DFT results

DFT (r2SCAN) predicts that a neutral vacant tungsten site in alpha-WC (μ_W at the W-rich limit) has a formation enthalpy of 6.46 eV.